Calculated properties

PBEsol predicts that Nb<sub>Ti</sub> in Ti<sub>2</sub>SiGe [#65] (doped with 25% niobium) has a near-Fermi-level density of states (DOS, window half-width ≈ 0.4 eV) of 0.597 states/eV per atom.
PBE gives In<sub>3</sub>AsSb<sub>2</sub> [#156] (remark: doubtful) a near-Fermi-level density of states (DOS, window half-width ≈ 0.4 eV) of 0.055 states/eV per atom.
PBE predicts that In substituting for Zn in Mg3ZnN [R-3m] (1 in 7) has a near-Fermi-level density of states (DOS, window half-width ≈ 0.4 eV) of 0.317 states/eV per atom.
RPBE predicts that rock-salt TiC [Fm-3m] has a near-Fermi-level density of states (DOS, window half-width ≈ 0.4 eV) of 0.156 states/eV per atom.
PBEsol predicts that InGa<sub>2</sub>N<sub>2</sub>Sb [#8] has a near-Fermi-level density of states (DOS, window half-width ≈ 0.4 eV) of 0.197 states/eV per atom.
r2SCAN gives Ga<sub>3</sub>AlN<sub>3</sub>As [#156] a near-Fermi-level density of states (DOS, window half-width ≈ 0.4 eV) of 0.086 states/eV per atom.
PBEsol gives Ti<sub>Hf</sub> in HfTa<sub>4</sub>C<sub>5</sub> [#166] (substitution level 1/4) a near-Fermi-level density of states (DOS, window half-width ≈ 0.4 eV) of 0.289 states/eV per atom.
r2SCAN gives Mg<sub>2</sub>Pb [#164] a near-Fermi-level density of states (DOS, window half-width ≈ 0.4 eV) of 0.358 states/eV per atom.
optB88-vdW gives Hf<sub>2</sub>MoWFe<sub>8</sub> [#156] (remark: doubtful) a near-Fermi-level density of states (DOS, window half-width ≈ 0.4 eV) of 1.320 states/eV per atom, a spin polarization around the Fermi energy of 1.32 % and a largest atomic spin magnetic moment of 0.968 μB.
PBEsol gives Hf<sub>2</sub>ZrTi<sub>5</sub>N<sub>4</sub> [#38] a near-Fermi-level density of states (DOS, window half-width ≈ 0.4 eV) of 0.502 states/eV per atom and a ΔE<sub>mix</sub> vs. Amm2 Zr<sub>3</sub>Ti<sub>5</sub>N<sub>4</sub> and Amm2 Hf<sub>3</sub>Ti<sub>5</sub>N<sub>4</sub> of -0.603 meV/atom.
LDA gives Si<sub>4</sub>GeC<sub>3</sub> [#215] (remark: doubtful) a near-Fermi-level density of states (DOS, window half-width ≈ 0.4 eV) of 0.121 states/eV per atom.
PBE+D3(BJ) predicts that Cl substituting for Se (next to 3 Ta) in TaMoSe4 [P-6m2] (1 in 16) has a near-Fermi-level density of states (DOS, window half-width ≈ 0.4 eV) of 0.267 states/eV per atom.
WC predicts that As substituting for Ge in LiAlGe [F-43m] (1 in 16) has a near-Fermi-level density of states (DOS, window half-width ≈ 0.4 eV) of 0.095 states/eV per atom.
PBEsol gives Cl<sub>S</sub> (next to 4 Mo) in Mo<sub>6</sub>SbS<sub>8</sub> [#148] (doped with 6.25% chlorine) (remark: doubtful) a near-Fermi-level density of states (DOS, window half-width ≈ 0.4 eV) of 0.300 states/eV per atom.
PBE gives Al substituting for Cu in BaCu2As2 [I4/mmm] (1 in 10) a near-Fermi-level density of states (DOS, window half-width ≈ 0.4 eV) of 0.420 states/eV per atom.
LDA predicts that neutral Va<sub>O</sub> (next to 1 Nb and 2 V) in VNbO<sub>4</sub> [#44] (supercell size: 24 atoms) has a near-Fermi-level density of states (DOS, window half-width ≈ 0.4 eV) of 0.413 states/eV per atom, a spin polarization around the Fermi energy of 52.38 %, a cell spin magnetic moment of 7.645 μB and a largest atomic spin magnetic moment of 1.479 μB.